rev-vdW-DF2//r2SCAN+rVV10 gives the reaction O-H* + HfCpCl3 → O-Hf(C5H5)Cl2* + HCl (HfCpCl3 = trichloro(cyclopentadienyl)hafnium) on a-SiO2 (4.1 OH/nm²) (slab cell with a surface area of 1.45 nm²) (remark: not checked against measurements; one patch of a glass that a learned potential made; the slab has a lower form) a reaction energy (from the separated reactants to the adsorbed products) of -0.72 eV, a reaction energy (from the separated reactants to the separated products) of -0.41 eV and a desorption energy of the gaseous product of 0.31 eV.
r2SCAN+rVV10 gives the reaction Si-O + H2O → Si-OH + H-O of one molecule with one Si-O bond in vitreous Y2Si2O7 (lowest value found among bonds of this type) (remark: this method missed its lab check on reaction energies; a learned potential made the glass; the search is unsure in glasses with a metal) a reaction energy (from the free gas and the empty glass, negative if favourable) of -1.07 eV.
r2SCAN+rVV10//rev-vdW-DF2 gives the reaction dmbd* + O* → CH3C(CH)C(CH2)CH3* + OH* on Ru(0001) (dmbd: 2,3-dimethylbutadiene) (remark: not checked against measurements) a reaction energy (each species adsorbed separately) of 0.34 eV.
rev-vdW-DF2//r2SCAN+rVV10 gives the etch step (*Ge)2(*SiH)GeH + H(g) → (*Ge)2GeH2 + *SiH• (H• breaking the Ge-Si dimer bond, from the Ge side) on Si0.5Ge0.5(100)-(2×1), with one H on each dimer atom (1.22 nm² cell) (remark: not checked against measurements; one random arrangement of the alloy) a reaction energy (from the separated reactants to the product) of -1.26 eV.